Simulation summary

Within HSEsol, Li substituting for Zn in TiZnIn2 (space group P4/mmm) (1 in 8) is found to have a density of states within about 0.4 eV of the Fermi energy of 0.269 states/eV per atom.
tetragonal Co5Ir4 (space group I4/mmm) was studied in LDA, where its density of states within about 0.4 eV of the Fermi energy equals 1.514 states/eV per atom, its near-EF spin polarization equals -0.31 % and its largest local magnetic moment (spin contribution) equals 0.701 Bohr magnetons.
Within r2SCAN-L, Ir substituting for Rh in Rh2ZnGe (space group P4/mmm) (1 in 16) is found to have a density of states within about 0.4 eV of the Fermi energy of 0.415 states/eV per atom.
Within LDA, a Si substitutional on Al (Si_Al) in orthorhombic Al2Mn (space group Fddd) (6.25% Si-doped) (remark: doubtful: the cells may differ in a second way, such as a distortion that only some of them made, so their differences needn't come from the stated change) is found to have a density of states within about 0.4 eV of the Fermi energy of 0.679 states/eV per atom, a near-EF spin polarization of -14.72 %, a total spin magnetic moment of the cell of 12.19 Bohr magnetons and a largest local magnetic moment (spin contribution) of 1.738 Bohr magnetons.
Within GGA-PBEsol, a Mo substitutional on vanadium (Mo_V) (8-fold site) in hexagonal V5CAs3 (space group P6_3/mcm) (1 out of 20) is found to have a density of states within about 0.4 eV of the Fermi energy of 0.854 states/eV per atom.
A neutral Ga monovacancy (V_Ga) (4-fold site) in tetragonal Ga2Zn2Y (space group P4/nmm) (30-atom supercell) was studied in r²SCAN, where its density of states within about 0.4 eV of the Fermi energy equals 0.287 states/eV per atom.
Within BEEF-vdW, monoclinic MoTa2Zr2C5 (space group C2/m) is found to have a density of states within about 0.4 eV of the Fermi energy of 0.301 states/eV per atom.
Within r2SCAN+rVV10, a Fe substitutional on vanadium (Fe_V) in MAX-phase GaV2C (1 out of 16) is found to have a density of states within about 0.4 eV of the Fermi energy of 0.549 states/eV per atom, a near-EF spin polarization of -2.65 % and a largest local magnetic moment (spin contribution) of 2.447 Bohr magnetons.
Within HSE06+D3(BJ), a neutral Ti monovacancy (V_Ti) in tetragonal titanium monotelluride (TiTe) (space group P4/nmm) (32-atom supercell) is found to have a density of states within about 0.4 eV of the Fermi energy of 0.366 states/eV per atom.
trigonal Zr6CO2 (space group P-31m) was studied in LAK, where its density of states within about 0.4 eV of the Fermi energy equals 0.719 states/eV per atom.
La3InO (space group R-3m) was studied in HISS, where its density of states within about 0.4 eV of the Fermi energy equals 0.521 states/eV per atom.
Within r2SCAN+SOC, rhombohedral Ti2Ta5C7 (space group R-3m) is found to have a density of states within about 0.4 eV of the Fermi energy of 0.287 states/eV per atom.
A neutral Ga monovacancy (V_Ga) (2-fold site) in hexagonal Ga9Co2Ba (space group P6/mmm) (24-atom supercell) was studied in r²SCAN, where its density of states within about 0.4 eV of the Fermi energy equals 0.405 states/eV per atom.
Within GGA-PBEsol, Mn substituting for V (site 2 of 2) in Ta4V3C7 (space group R-3m) (16.7% Mn) is found to have a density of states within about 0.4 eV of the Fermi energy of 0.443 states/eV per atom, a near-EF spin polarization of -4.78 %, a total spin magnetic moment of the cell of 1.615 Bohr magnetons and a largest local magnetic moment (spin contribution) of 1.702 Bohr magnetons.
Ni2Pd2Cu (space group Cmcm) was studied in r²SCAN, where its density of states within about 0.4 eV of the Fermi energy equals 0.996 states/eV per atom, its near-EF spin polarization equals -69.79 %, its largest local magnetic moment (spin contribution) equals 0.932 Bohr magnetons, its energy relative to the composition-weighted average of Pd4Cu and Ni4Cu in their I4/mmm forms equals 35.46 meV per atom, its ν_VRH equals 0.391 and its polycrystalline longitudinal sound velocity equals 4.861 km/s.
ScHfPd6 (space group P4/mmm) was studied in MS0, where its density of states within about 0.4 eV of the Fermi energy equals 0.494 states/eV per atom.
A neutral In monovacancy (V_In) in monoclinic InLa3O3 (space group C2/m) (28-atom supercell) was studied in HSE06 (remark: doubtful), where its density of states within about 0.4 eV of the Fermi energy equals 0.161 states/eV per atom.
Within r2SCAN+SOC, a Pb substitutional on Si (Pb_Si) in trigonal tantalum disilicide (TaSi2) (space group P3_212) (1 out of 18) is found to have a density of states within about 0.4 eV of the Fermi energy of 0.283 states/eV per atom.
A Ni substitutional on Ta (Ni_Ta) in D022 tantalum trialuminide (space group I4/mmm) (1 out of 9) was studied in r2SCAN-L, where its density of states within about 0.4 eV of the Fermi energy equals 0.218 states/eV per atom.
Within r2SCAN-L, tetragonal Co3Ir2 (space group I4/mmm) is found to have a density of states within about 0.4 eV of the Fermi energy of 1.162 states/eV per atom, a near-EF spin polarization of -36.45 % and a largest local magnetic moment (spin contribution) of 1.784 Bohr magnetons.
La2Pd4Ge3Si (space group P-4m2) was studied in optB88-vdW, where its density of states within about 0.4 eV of the Fermi energy equals 0.536 states/eV per atom.
Within optB88-vdW, monoclinic WNb3SeTe7 (space group Cm) is found to have a density of states within about 0.4 eV of the Fermi energy of 0.650 states/eV per atom.
tetragonal Co3Fe13 (space group P4/mmm) was studied in LDA, where its density of states within about 0.4 eV of the Fermi energy equals 0.913 states/eV per atom, its near-EF spin polarization equals 4.68 % and its largest local magnetic moment (spin contribution) equals 2.436 Bohr magnetons.
Within SG4, neutral N in an interstitial position (N_i) in tetragonal Sn4Ag3MgBa2 (space group P-4m2) (30-atom supercell) is found to have a density of states within about 0.4 eV of the Fermi energy of 0.436 states/eV per atom.